Relaxed structures from a DFT study of SiH3SiHSiH3 adsorbed on Si-terminated CoSi2(111) precovered with 3.4 acac per nm²

They can include metastable forms and reference structures, such as a clean host or a free molecule. Learned potentials proposed many of the starting structures, and made any amorphous part.

A slab (C25Co48H42O10Si99), relaxed in rev-vdW-DF2 with the first 72 atoms held:
224
Lattice="13.1029 0 0 -6.5515 11.3475 0 0 0 30" pbc="T T F"
Si 4.368 0 6
Si 10.919 0 6
Si 1.092 1.891 6
Si 7.643 1.891 6
Si -2.184 3.783 6
Si 4.368 3.783 6
Si 1.092 5.674 6
Si 7.643 5.674 6
Si -2.184 7.565 6
Si 4.368 7.565 6
Si -5.46 9.456 6
Si 1.092 9.456 6
Co 2.184 0 6.772
Co 8.735 0 6.772
Co -1.092 1.891 6.772
Co 5.46 1.891 6.772
Co 2.184 3.783 6.772
Co 8.735 3.783 6.772
Co -1.092 5.674 6.772
Co 5.459 5.674 6.772
Co -4.368 7.565 6.772
Co 2.184 7.565 6.772
Co -1.092 9.456 6.772
Co 5.459 9.456 6.772
Si 0 0 7.544
Si 6.551 0 7.544
Si 3.276 1.891 7.544
Si 9.827 1.891 7.544
Si 0 3.783 7.544
Si 6.551 3.783 7.544
Si -3.276 5.674 7.544
Si 3.276 5.674 7.544
Si 0 7.565 7.544
Si 6.551 7.565 7.544
Si -3.276 9.456 7.544
Si 3.276 9.456 7.544
Si 2.184 0 9.088
Si 8.735 0 9.088
Si -1.092 1.891 9.088
Si 5.46 1.891 9.088
Si 2.184 3.783 9.088
Si 8.735 3.783 9.088
Si -1.092 5.674 9.088
Si 5.459 5.674 9.088
Si -4.368 7.565 9.088
Si 2.184 7.565 9.088
Si -1.092 9.456 9.088
Si 5.459 9.456 9.088
Co 0 0 9.861
Co 6.551 0 9.861
Co 3.276 1.891 9.861
Co 9.827 1.891 9.861
Co 0 3.783 9.861
Co 6.551 3.783 9.861
Co -3.276 5.674 9.861
Co 3.276 5.674 9.861
Co 0 7.565 9.861
Co 6.551 7.565 9.861
Co -3.276 9.456 9.861
Co 3.276 9.456 9.861
Si 4.368 0 10.633
Si 10.919 0 10.633
Si 1.092 1.891 10.633
Si 7.643 1.891 10.633
Si -2.184 3.783 10.633
Si 4.368 3.783 10.633
Si 1.092 5.674 10.633
Si 7.643 5.674 10.633
Si -2.184 7.565 10.633
Si 4.368 7.565 10.633
Si -5.46 9.456 10.633
Si 1.092 9.456 10.633
Si 3.26 1.892 12.175
Si 9.812 1.89 12.168
Si 0.004 3.794 12.172
Si 6.555 3.761 12.183
Si -3.277 5.676 12.18
Si 3.273 5.657 12.172
Si 6.553 7.547 12.176
Si 0.009 7.581 12.184
Si -3.29 9.444 12.175
Si 3.268 9.448 12.177
Si -0.005 11.345 12.177
Si 6.531 11.337 12.173
Co -2.185 3.789 12.945
Co 4.364 3.768 12.947
Co 7.645 5.663 12.949
Co 4.362 7.544 12.916
Co -2.188 7.568 12.94
Co -2.193 11.343 12.911
Co 1.074 1.893 12.986
Co 7.65 1.862 12.96
Co 1.091 5.677 12.958
Co 7.627 9.44 12.96
Co 1.106 9.486 12.969
Co 4.327 11.338 12.969
Si 11.984 1.887 13.576
Si 5.441 9.445 13.637
Si -4.368 11.337 13.619
Si 5.458 1.881 13.673
Si 2.191 3.79 13.68
Si 8.736 3.768 13.668
Si -1.091 5.684 13.68
Si 5.464 5.663 13.665
Si 8.742 7.549 13.698
Si 2.19 7.572 13.668
Si -1.095 9.456 13.662
Si 8.733 0.012 13.805
Si 4.416 7.534 15.229
Si -2.225 11.341 15.22
Si 10.879 0.027 15.299
Si 7.634 1.869 15.294
Si 1.163 1.955 15.346
Si -2.166 3.845 15.295
Si 4.422 3.789 15.291
Si 7.704 5.644 15.302
Si 1.126 5.717 15.299
Si -2.173 7.571 15.286
Si 7.677 9.385 15.313
Si 1.091 9.507 15.287
Co -1.065 1.935 15.786
Co 5.437 1.858 15.948
Co 8.765 3.731 15.934
Co 5.538 5.663 15.937
Co 2.218 7.62 15.938
Co -1.108 9.48 15.933
Co 5.459 9.453 15.898
Co -4.403 11.336 15.876
Co 2.262 3.852 15.953
Co -1.049 5.719 15.957
Co -4.326 7.518 15.985
Co 8.737 0.035 16.272
Si 6.547 11.333 16.544
Si 3.329 9.431 16.62
Si 3.282 1.805 16.733
Si 6.597 3.684 16.741
Si 0.043 3.781 16.678
Si 3.373 5.811 16.731
Si 0.045 7.673 16.73
Si -3.269 9.534 16.73
Si -0.09 11.337 16.676
Si 9.919 1.953 16.805
Si 9.884 5.56 16.808
Si 6.563 7.628 16.756
H 3.927 3.811 17.934
H 0.883 5.716 17.905
H 7.207 5.646 17.997
H -2.54 7.57 17.967
O 12.485 0.424 18.099
O 3.108 1.611 18.532
O 10.488 2.237 18.456
O 6.707 3.382 18.541
O 0.089 3.467 18.483
O 3.512 6.108 18.546
O 0.224 7.957 18.545
O -3.269 9.819 18.54
Si 1.741 11.281 18.517
O 6.564 7.88 18.563
O 9.945 5.312 18.659
C 0.483 5.707 18.917
C 3.558 3.839 18.96
C 6.829 5.63 19.02
C -2.915 7.586 18.99
H 8.371 1.282 19.16
C 12.581 0.355 19.389
C 3.154 2.592 19.406
C 0.121 4.449 19.36
C 3.426 5.146 19.432
C 0.241 6.988 19.417
C -3.196 8.874 19.439
C 6.643 4.319 19.46
C -3.207 6.328 19.492
C 6.512 6.906 19.457
H 4.394 9.607 19.47
H -5.012 11.236 19.526
H 7.006 9.849 19.585
H 5.412 0.974 19.667
C 10.619 1.862 19.701
H -1.057 9.903 19.765
Si -0.242 11.137 19.808
Si 3 9.873 19.943
C -5.971 10.885 19.943
H 2.368 8.528 20.099
C 11.628 1.014 20.166
H 9.039 3.194 20.201
C 9.706 2.498 20.715
C -0.32 4.122 20.748
H 1.689 1.886 20.799
C 2.739 2.215 20.791
C 6.388 3.813 20.846
H -1.394 4.341 20.843
C 3.189 5.571 20.847
C 6.08 7.334 20.821
C -0.022 7.354 20.845
H 5.092 7.816 20.764
H -0.188 3.053 20.945
H 8.902 5.111 20.948
C 9.49 6.031 20.905
H 3.082 6.661 20.889
H -0.093 8.442 20.944
C -3.397 9.289 20.866
H -3.267 10.374 20.95
H 6.935 2.871 20.99
H 5.322 3.565 20.968
H -5.951 10.91 21.041
H 3.354 1.36 21.118
H 11.677 0.863 21.247
H 9.112 1.732 21.236
H 2.272 5.112 21.242
H -0.968 6.91 21.189
H 6.772 8.098 21.211
H -4.411 9.04 21.218
H 0.273 11.209 21.235
H 8.901 6.852 21.332
H 3.086 10.432 21.342
H 2.868 3.034 21.507
H 10.284 3.035 21.485
H 0.211 4.716 21.503
H 4.015 5.259 21.505
H 6.045 6.501 21.53
H 0.775 6.983 21.504
H -2.678 8.786 21.526
H 6.684 4.531 21.621
H -2.729 5.9 21.553

A slab (C25Co48H42O10Si99), relaxed in rev-vdW-DF2 with the first 72 atoms held:
224
Lattice="13.1029 0 0 -6.5515 11.3475 0 0 0 30" pbc="T T F"
Si 4.368 0 6
Si 10.919 0 6
Si 1.092 1.891 6
Si 7.643 1.891 6
Si -2.184 3.783 6
Si 4.368 3.783 6
Si 1.092 5.674 6
Si 7.643 5.674 6
Si -2.184 7.565 6
Si 4.368 7.565 6
Si -5.46 9.456 6
Si 1.092 9.456 6
Co 2.184 0 6.772
Co 8.735 0 6.772
Co -1.092 1.891 6.772
Co 5.46 1.891 6.772
Co 2.184 3.783 6.772
Co 8.735 3.783 6.772
Co -1.092 5.674 6.772
Co 5.459 5.674 6.772
Co -4.368 7.565 6.772
Co 2.184 7.565 6.772
Co -1.092 9.456 6.772
Co 5.459 9.456 6.772
Si 0 0 7.544
Si 6.551 0 7.544
Si 3.276 1.891 7.544
Si 9.827 1.891 7.544
Si 0 3.783 7.544
Si 6.551 3.783 7.544
Si -3.276 5.674 7.544
Si 3.276 5.674 7.544
Si 0 7.565 7.544
Si 6.551 7.565 7.544
Si -3.276 9.456 7.544
Si 3.276 9.456 7.544
Si 2.184 0 9.088
Si 8.735 0 9.088
Si -1.092 1.891 9.088
Si 5.46 1.891 9.088
Si 2.184 3.783 9.088
Si 8.735 3.783 9.088
Si -1.092 5.674 9.088
Si 5.459 5.674 9.088
Si -4.368 7.565 9.088
Si 2.184 7.565 9.088
Si -1.092 9.456 9.088
Si 5.459 9.456 9.088
Co 0 0 9.861
Co 6.551 0 9.861
Co 3.276 1.891 9.861
Co 9.827 1.891 9.861
Co 0 3.783 9.861
Co 6.551 3.783 9.861
Co -3.276 5.674 9.861
Co 3.276 5.674 9.861
Co 0 7.565 9.861
Co 6.551 7.565 9.861
Co -3.276 9.456 9.861
Co 3.276 9.456 9.861
Si 4.368 0 10.633
Si 10.919 0 10.633
Si 1.092 1.891 10.633
Si 7.643 1.891 10.633
Si -2.184 3.783 10.633
Si 4.368 3.783 10.633
Si 1.092 5.674 10.633
Si 7.643 5.674 10.633
Si -2.184 7.565 10.633
Si 4.368 7.565 10.633
Si -5.46 9.456 10.633
Si 1.092 9.456 10.633
Si 6.567 0.016 12.141
Si 13.072 0.002 12.139
Si 3.297 1.916 12.136
Si 9.81 1.881 12.136
Si 0.014 3.816 12.134
Si -3.268 5.7 12.138
Si 3.294 5.673 12.145
Si -0.017 7.542 12.128
Si 6.567 7.574 12.146
Si -3.283 9.461 12.137
Si 3.281 9.475 12.142
Si 6.585 3.757 12.152
Co 1.082 9.446 12.89
Co 4.382 0.03 13.006
Co 1.108 1.93 12.975
Co -2.172 3.83 12.981
Co 4.413 3.795 13.034
Co 1.117 5.702 13.02
Co 7.672 5.678 13.023
Co -2.183 7.598 13.035
Co 4.39 7.587 13.014
Co -5.469 9.481 13.04
Co 10.866 0.021 13.101
Co 7.687 1.842 13.135
Si 2.173 0.021 13.489
Si -1.09 1.92 13.458
Si 5.486 5.675 13.545
Si 2.183 7.595 13.523
Si -1.069 9.465 13.516
Si 5.481 1.884 13.581
Si 2.202 3.792 13.552
Si 8.747 3.772 13.551
Si -1.086 5.688 13.569
Si 8.73 7.564 13.57
Si 5.442 9.477 13.574
Si 2.121 11.227 13.708
Si 0.709 1.261 15.213
Si 10.566 3.17 15.235
Si 4.028 6.875 15.219
Si 0.79 8.966 15.168
Si -2.638 10.675 15.183
Si 3.987 3.099 15.274
Si 0.732 5.046 15.253
Si 7.297 4.974 15.279
Si -2.555 6.914 15.273
Si 7.248 8.738 15.278
Si 7.271 1.183 15.363
Si 3.936 10.715 15.355
Co 11.609 1.245 15.517
Co -4.828 10.651 15.591
Co 5.037 1.155 15.697
Co 8.386 3.05 15.683
Co 1.802 3.126 15.681
Co -1.455 5.026 15.72
Co 5.106 4.96 15.673
Co 8.361 6.855 15.713
Co 1.816 6.956 15.672
Co -1.474 8.825 15.665
Co 5.044 8.781 15.711
Co 1.809 10.718 16.297
Si -0.334 7.025 16.539
Si 2.915 8.742 16.53
Si 6.14 10.711 16.481
Si 2.823 1.122 16.564
Si -0.387 3.037 16.553
Si 6.18 3.009 16.591
Si 9.46 4.896 16.645
Si 2.925 5.083 16.55
Si 6.163 6.92 16.601
Si -3.682 8.854 16.553
Si -0.472 10.652 16.558
Si 9.594 1.304 16.745
H 0.384 5.033 17.728
H 3.546 3.098 17.784
H 6.755 4.937 17.849
H -2.976 6.898 17.799
O 5.737 11.236 18.073
O 2.682 0.911 18.336
O 3.06 5.395 18.342
O -0.239 7.288 18.344
O -3.672 9.157 18.342
O 10.078 1.601 18.407
O 6.237 2.686 18.36
O -0.346 2.794 18.354
O 6.142 7.174 18.384
O 9.472 4.663 18.467
Si 1.269 10.705 18.497
C 3.145 3.131 18.795
C 0.023 5.04 18.752
C -3.335 6.926 18.825
C 6.379 4.926 18.872
H 7.91 0.711 19.125
C 2.711 1.89 19.224
C -0.31 3.782 19.219
C 2.996 4.441 19.247
C -0.228 6.322 19.229
C 6.174 3.616 19.301
C 9.446 5.674 19.317
C 6.079 6.206 19.296
C -3.599 8.22 19.259
C 5.634 10.997 19.343
H 3.861 8.928 19.397
H 6.442 9.054 19.451
H 4.88 0.302 19.569
C 10.232 1.205 19.641
H -1.483 9.24 19.623
H -5.486 10.354 19.625
Si -0.729 10.507 19.738
Si 2.484 9.236 19.893
C 6.604 10.041 19.92
H 1.808 7.909 20.006
C 11.205 0.302 20.09
H 8.686 2.566 20.186
H 1.176 1.161 20.521
C 2.217 1.514 20.58
C -0.707 3.458 20.622
H 4.739 7.241 20.6
C 9.354 1.854 20.679
H 4.889 2.7 20.747
C 5.919 3.088 20.673
H 8.325 4.536 20.742
C 2.772 4.889 20.655
C 9.039 5.365 20.724
H 2.727 5.984 20.69
C -0.501 6.692 20.654
C 5.667 6.651 20.658
H -0.683 7.767 20.738
C -3.788 8.65 20.682
H -0.631 2.38 20.798
H -1.759 3.743 20.769
H -3.653 9.735 20.76
H 6.576 2.225 20.858
H 2.826 0.676 20.96
H 1.824 4.491 21.044
H -1.379 6.151 21.034
H -4.797 8.406 21.046
H 6.519 9.964 21.012
H 6.434 7.315 21.09
H 11.193 0.09 21.161
H 8.758 1.095 21.211
H 8.59 6.238 21.21
H -0.28 10.571 21.187
H 2.281 2.343 21.293
H 3.569 4.528 21.322
H 9.911 5.07 21.335
H 5.526 5.808 21.342
H 0.352 6.426 21.297
H -3.062 8.151 21.338
H 2.601 9.745 21.308
H 9.956 2.377 21.44
H -0.111 4.008 21.362
H 6.087 3.839 21.454

A slab (C25Co48H42O10Si99), relaxed in rev-vdW-DF2 with the first 72 atoms held:
224
Lattice="13.1029 0 0 -6.5515 11.3475 0 0 0 30" pbc="T T F"
Si 4.368 0 6
Si 10.919 0 6
Si 1.092 1.891 6
Si 7.643 1.891 6
Si -2.184 3.783 6
Si 4.368 3.783 6
Si 1.092 5.674 6
Si 7.643 5.674 6
Si -2.184 7.565 6
Si 4.368 7.565 6
Si -5.46 9.456 6
Si 1.092 9.456 6
Co 2.184 0 6.772
Co 8.735 0 6.772
Co -1.092 1.891 6.772
Co 5.46 1.891 6.772
Co 2.184 3.783 6.772
Co 8.735 3.783 6.772
Co -1.092 5.674 6.772
Co 5.459 5.674 6.772
Co -4.368 7.565 6.772
Co 2.184 7.565 6.772
Co -1.092 9.456 6.772
Co 5.459 9.456 6.772
Si 0 0 7.544
Si 6.551 0 7.544
Si 3.276 1.891 7.544
Si 9.827 1.891 7.544
Si 0 3.783 7.544
Si 6.551 3.783 7.544
Si -3.276 5.674 7.544
Si 3.276 5.674 7.544
Si 0 7.565 7.544
Si 6.551 7.565 7.544
Si -3.276 9.456 7.544
Si 3.276 9.456 7.544
Si 2.184 0 9.088
Si 8.735 0 9.088
Si -1.092 1.891 9.088
Si 5.46 1.891 9.088
Si 2.184 3.783 9.088
Si 8.735 3.783 9.088
Si -1.092 5.674 9.088
Si 5.459 5.674 9.088
Si -4.368 7.565 9.088
Si 2.184 7.565 9.088
Si -1.092 9.456 9.088
Si 5.459 9.456 9.088
Co 0 0 9.861
Co 6.551 0 9.861
Co 3.276 1.891 9.861
Co 9.827 1.891 9.861
Co 0 3.783 9.861
Co 6.551 3.783 9.861
Co -3.276 5.674 9.861
Co 3.276 5.674 9.861
Co 0 7.565 9.861
Co 6.551 7.565 9.861
Co -3.276 9.456 9.861
Co 3.276 9.456 9.861
Si 4.368 0 10.633
Si 10.919 0 10.633
Si 1.092 1.891 10.633
Si 7.643 1.891 10.633
Si -2.184 3.783 10.633
Si 4.368 3.783 10.633
Si 1.092 5.674 10.633
Si 7.643 5.674 10.633
Si -2.184 7.565 10.633
Si 4.368 7.565 10.633
Si -5.46 9.456 10.633
Si 1.092 9.456 10.633
Si 6.548 0.001 12.177
Si 3.276 1.894 12.171
Si 9.813 1.89 12.166
Si 0.004 3.801 12.166
Si 6.558 3.77 12.184
Si -3.275 5.68 12.175
Si 3.272 5.662 12.174
Si 6.552 7.548 12.176
Si 0.011 7.588 12.185
Si 3.272 9.449 12.175
Si -3.275 9.45 12.174
Si 6.534 11.326 12.168
Co 4.368 0.007 12.92
Co 1.081 1.888 12.933
Co 4.375 3.773 12.949
Co 4.365 7.547 12.918
Co 7.646 1.864 12.956
Co -2.183 3.795 12.96
Co 1.086 5.683 12.966
Co 7.647 5.671 12.984
Co -2.178 7.566 12.972
Co 7.637 9.442 12.96
Co 1.109 9.491 12.959
Co 4.335 11.339 12.963
Si 11.998 1.887 13.547
Si 2.184 3.784 13.643
Si 8.732 3.769 13.646
Si 5.446 9.441 13.65
Si -4.367 11.345 13.618
Si 5.46 1.898 13.708
Si -1.094 5.682 13.683
Si 5.453 5.672 13.688
Si -4.359 7.561 13.665
Si 2.183 7.576 13.682
Si -1.09 9.469 13.674
Si 8.734 0.019 13.797
Si 4.343 0.046 15.224
Si 4.353 7.542 15.225
Si 1.133 1.916 15.265
Si 7.608 1.867 15.282
Si -2.189 3.806 15.299
Si 4.387 3.798 15.294
Si 1.107 5.717 15.319
Si 7.635 5.657 15.349
Si -2.131 7.6 15.328
Si -5.429 9.418 15.306
Si 1.096 9.521 15.278
Si 4.311 11.327 15.289
Co 12.012 1.881 15.748
Co 2.159 0.016 15.881
Co 8.723 3.724 15.905
Co 2.209 3.811 15.904
Co -4.306 7.539 15.937
Co 5.452 9.431 15.91
Co -1.087 9.519 15.946
Co 5.432 1.914 16.011
Co -1.068 5.693 15.967
Co 5.445 5.696 15.974
Co 2.176 7.622 15.958
Co 8.726 0.039 16.26
Si 6.551 11.322 16.537
Si 0.017 3.706 16.589
Si 6.463 0.03 16.681
Si 9.814 5.546 16.73
Si 6.609 7.611 16.698
Si 3.309 9.428 16.653
Si -3.244 9.598 16.701
Si 3.202 1.877 16.767
Si 9.895 1.945 16.754
Si 6.601 3.823 16.783
Si 3.193 5.7 16.76
Si 0.023 7.684 16.752
H -3.292 7.604 17.836
H -0.662 5.6 17.916
H 4.557 7.31 17.897
H 4.469 3.601 17.989
O 12.486 0.383 18.094
O 0.05 3.357 18.34
O 10.494 2.228 18.384
O 9.82 5.342 18.538
O 6.85 7.824 18.501
O -3.285 9.858 18.498
Si 1.779 11.339 18.506
O 2.876 1.853 18.604
O 6.805 4.035 18.611
O 2.85 5.734 18.606
O 0.073 7.777 18.558
C 4.737 7.012 18.928
C -3.218 7.612 18.937
C 4.657 3.266 19.008
C -0.3 5.548 18.969
H 8.256 1.356 19.141
C 0.074 4.266 19.299
C 12.623 0.408 19.382
H 5.301 0.594 19.413
C -3.217 6.323 19.422
C 5.993 7.361 19.387
C -3.249 8.911 19.411
H 1.59 0.026 19.528
C 3.694 2.375 19.482
C 5.925 3.582 19.474
C 3.706 6.242 19.453
C -0.04 6.823 19.451
C 10.677 1.946 19.645
H -0.892 9.59 19.627
H 4.497 9.771 19.646
H 7.128 9.94 19.645
Si -0.223 10.903 19.689
Si 3.069 10.029 19.998
C -5.902 10.994 19.963
C 11.692 1.122 20.136
H 9.148 3.35 20.116
H 2.444 8.674 20.106
H 1.759 3.744 20.456
C 9.802 2.648 20.641
C 0.669 3.798 20.582
H 0.309 2.784 20.802
C 6.49 7.272 20.795
H 7.582 7.346 20.807
C -3.282 9.364 20.84
C 3.519 1.941 20.91
C 6.424 3.373 20.868
C -3.151 5.928 20.86
C 3.503 5.953 20.908
C 0.107 7.238 20.879
H -3.115 10.445 20.889
H 2.596 1.36 21.009
H 6.854 2.361 20.964
H -2.29 5.262 21.021
H 7.224 4.093 21.086
H 2.456 5.697 21.096
H 1.14 7.548 21.093
H -0.515 8.127 21.062
H -5.88 11.059 21.059
H 11.768 1.046 21.223
H 4.367 1.317 21.233
H 9.195 1.918 21.199
H 4.119 5.095 21.221
H 9.049 5.37 21.151
H 0.136 11.104 21.155
H 6.187 6.33 21.273
H -4.255 9.137 21.304
H 10.419 3.185 21.379
H 0.439 4.463 21.423
H 6.07 8.097 21.398
H -2.506 8.865 21.437
H 3.038 10.602 21.394
H -3.055 6.803 21.511
H 3.779 6.819 21.524
H 3.469 2.806 21.588
H 5.628 3.472 21.617
H -0.187 6.439 21.569

A slab (C25Co48H42O10Si99), relaxed in rev-vdW-DF2 with the first 72 atoms held:
224
Lattice="13.1029 0 0 -6.5515 11.3475 0 0 0 30" pbc="T T F"
Si 4.368 0 6
Si 10.919 0 6
Si 1.092 1.891 6
Si 7.643 1.891 6
Si -2.184 3.783 6
Si 4.368 3.783 6
Si 1.092 5.674 6
Si 7.643 5.674 6
Si -2.184 7.565 6
Si 4.368 7.565 6
Si -5.46 9.456 6
Si 1.092 9.456 6
Co 2.184 0 6.772
Co 8.735 0 6.772
Co -1.092 1.891 6.772
Co 5.46 1.891 6.772
Co 2.184 3.783 6.772
Co 8.735 3.783 6.772
Co -1.092 5.674 6.772
Co 5.459 5.674 6.772
Co -4.368 7.565 6.772
Co 2.184 7.565 6.772
Co -1.092 9.456 6.772
Co 5.459 9.456 6.772
Si 0 0 7.544
Si 6.551 0 7.544
Si 3.276 1.891 7.544
Si 9.827 1.891 7.544
Si 0 3.783 7.544
Si 6.551 3.783 7.544
Si -3.276 5.674 7.544
Si 3.276 5.674 7.544
Si 0 7.565 7.544
Si 6.551 7.565 7.544
Si -3.276 9.456 7.544
Si 3.276 9.456 7.544
Si 2.184 0 9.088
Si 8.735 0 9.088
Si -1.092 1.891 9.088
Si 5.46 1.891 9.088
Si 2.184 3.783 9.088
Si 8.735 3.783 9.088
Si -1.092 5.674 9.088
Si 5.459 5.674 9.088
Si -4.368 7.565 9.088
Si 2.184 7.565 9.088
Si -1.092 9.456 9.088
Si 5.459 9.456 9.088
Co 0 0 9.861
Co 6.551 0 9.861
Co 3.276 1.891 9.861
Co 9.827 1.891 9.861
Co 0 3.783 9.861
Co 6.551 3.783 9.861
Co -3.276 5.674 9.861
Co 3.276 5.674 9.861
Co 0 7.565 9.861
Co 6.551 7.565 9.861
Co -3.276 9.456 9.861
Co 3.276 9.456 9.861
Si 4.368 0 10.633
Si 10.919 0 10.633
Si 1.092 1.891 10.633
Si 7.643 1.891 10.633
Si -2.184 3.783 10.633
Si 4.368 3.783 10.633
Si 1.092 5.674 10.633
Si 7.643 5.674 10.633
Si -2.184 7.565 10.633
Si 4.368 7.565 10.633
Si -5.46 9.456 10.633
Si 1.092 9.456 10.633
Si 13.076 0.003 12.136
Si 3.304 1.916 12.14
Si 9.8 1.879 12.137
Si 0.015 3.816 12.131
Si -3.267 5.7 12.134
Si 3.296 5.673 12.145
Si -0.009 7.546 12.129
Si 6.565 7.575 12.144
Si -3.278 9.464 12.139
Si 3.278 9.474 12.143
Si 6.571 0.023 12.152
Si 6.583 3.757 12.159
Co 1.087 9.448 12.894
Co 4.385 0.032 12.995
Co 1.112 1.93 12.969
Co -2.173 3.83 12.97
Co 4.417 3.791 13.041
Co 1.116 5.701 13.017
Co 7.674 5.687 13.026
Co -2.169 7.604 13.02
Co 4.388 7.584 13.013
Co -5.465 9.488 13.032
Co 10.863 0.017 13.092
Co 7.681 1.852 13.154
Si -1.092 1.919 13.441
Si 2.186 0.019 13.5
Si 2.206 3.796 13.541
Si 8.749 3.782 13.547
Si -4.358 7.575 13.549
Si 2.179 7.592 13.534
Si -1.068 9.471 13.53
Si 5.477 1.877 13.627
Si -1.085 5.688 13.556
Si 5.485 5.675 13.554
Si 5.445 9.473 13.562
Si 2.114 11.235 13.726
Si 0.709 1.244 15.178
Si 10.574 3.155 15.219
Si 4.002 6.875 15.211
Si 0.8 8.977 15.176
Si -2.598 10.736 15.208
Si 3.995 3.123 15.29
Si 0.725 5.047 15.265
Si 7.296 5.002 15.284
Si -2.515 6.939 15.268
Si 7.274 8.762 15.266
Si 3.944 10.694 15.339
Si 7.274 1.22 15.396
Co 11.614 1.218 15.493
Co 1.791 3.11 15.648
Co -4.803 10.676 15.627
Co 8.396 3.075 15.681
Co -1.458 5.018 15.695
Co 5.09 4.997 15.703
Co 8.4 6.874 15.673
Co 1.802 6.955 15.694
Co 5.059 8.764 15.692
Co -1.45 8.851 15.695
Co 5.058 1.218 15.803
Co 1.825 10.738 16.28
Si -0.388 2.997 16.505
Si 2.924 8.747 16.534
Si -3.65 8.891 16.549
Si 6.144 10.706 16.472
Si 2.776 1.188 16.606
Si 6.252 3.17 16.646
Si 9.459 4.906 16.617
Si 2.823 4.997 16.573
Si 6.244 6.924 16.56
Si -0.341 7.022 16.587
Si -0.447 10.678 16.574
Si 9.611 1.312 16.725
H -0.709 4.936 17.73
H -3.284 6.936 17.718
H 4.138 2.819 17.793
H 4.226 6.591 17.752
O 5.597 11.06 18.064
O -0.284 2.682 18.266
O 6.484 7.14 18.349
O -3.639 9.182 18.341
O 2.495 1.148 18.414
O 10.115 1.603 18.378
O 9.496 4.692 18.42
O 2.537 4.994 18.368
O -0.267 7.148 18.388
O 6.423 3.361 18.451
Si 1.328 10.781 18.485
C 4.284 2.55 18.836
C -0.479 4.902 18.809
C 4.38 6.313 18.791
C -3.362 6.951 18.806
H 7.806 0.813 19.079
C -0.266 3.601 19.213
C 5.631 6.686 19.249
H -1.818 11.131 19.241
C 3.302 1.686 19.305
C 5.526 2.929 19.319
C 3.367 5.494 19.261
C 9.593 5.672 19.299
C -0.337 6.185 19.29
C -3.533 8.245 19.263
C 5.715 11.085 19.351
H 4.055 9.172 19.47
H -5.337 10.609 19.474
C 10.311 1.281 19.628
H -1.15 8.898 19.707
H 6.687 9.236 19.656
Si -0.664 10.291 19.655
H 2.02 8.038 19.858
Si 2.64 9.398 19.883
C 6.819 10.293 19.941
C 11.337 0.457 20.102
H 8.761 2.65 20.134
H 0.516 2.12 20.529
C 9.418 1.94 20.643
C 0.046 3.107 20.589
C 3.095 1.276 20.733
C 5.988 2.809 20.735
C 3.081 5.154 20.683
C 9.529 5.279 20.736
C -0.292 6.598 20.726
C 6.14 6.631 20.654
H 7.216 6.831 20.66
C -3.654 8.705 20.685
H -3.455 9.781 20.74
H 2.269 0.561 20.804
H 2.872 4.082 20.781
H 6.384 1.795 20.921
H 6.806 3.517 20.919
H 8.62 4.698 20.945
H 0.555 7.269 20.924
H 10.389 4.633 20.972
H 2.188 5.707 21.013
H -1.2 7.168 20.968
H 6.866 10.387 21.034
H 4.003 0.805 21.139
H 0.705 3.804 21.121
H 5.967 5.644 21.105
H -4.665 8.523 21.079
H -0.39 10.682 21.099
H 11.417 0.374 21.188
H 8.808 1.19 21.171
H -0.876 3.001 21.184
H 3.905 5.436 21.347
H 5.628 7.379 21.283
H -2.942 8.188 21.34
H 2.635 9.832 21.33
H 2.863 2.14 21.375
H 10.015 2.462 21.409
H 5.175 2.992 21.449
H -0.247 5.724 21.387
H -3.548 6.151 21.397
